First-principles data

At the DFT (r2SCAN) level, Ga2GeS (I-42d) shows an electron effective mass of 0.09 electron masses.